Within DFT-PBE, Nb2WCN2 (P3m1, #156) is found to have a bulk modulus B0 of 329 GPa.